Computed values

Compound  Case  Theory  Remark  Result
normal As-As bond with 2 extra F atoms near the Al2O3/In0.5Ga0.5As(001) interface with As termination  1.2 Å into the In0.5Ga0.5As from interface 2, the lower As-terminated (001) face of In0.5Ga0.5As against Al2O3  HISS  one site in one model; a lower state of another sort isn't counted; includes a wider rearrangement of the stack; not checked against measurements  E_bind(2 F) referenced to free atoms, positive for binding, q = 0 for both initial and final states 9.14 eV; binding energy vs. 2 free F atoms (bound if > 0), Fermi energy at the valence-band maximum of In0.5Ga0.5As 9.14 eV
α-cristobalite SiO2(101) slab bearing 4.9 single silanols (≡Si-OH) per square nanometer of surface  band of the antisymmetric C-H stretch of CH2 bonded to C and Zn (one mode per cell) at the reacting site after the step O-SiMe3* + ZnEt2 → O-ZnEt* + SiMe3Et (earlier: SiMe3(NMe2) binds at O-H and loses NMe2 as HNMe2), 1.6 nm² cell  rev-vdW-DF2  not checked against measurements; the product may have lower forms  IR intensity per cell with the field normal to the surface 1.2 km/mol